DFT results

underdense amorphous InGaZnO<sub>4</sub> of density 4.75 g/cm³, O atom (bonded to 1 In, 1 Ga and 1 Zn at 1.81 to 2.13 Å), defect-free, melt-quenched sample 8 / r2SCAN with semicore states (remark: such values missed their lab check; a learned potential made the glass) / nuclear quadrupole coupling constant C_Q of ¹⁷O 5.71 MHz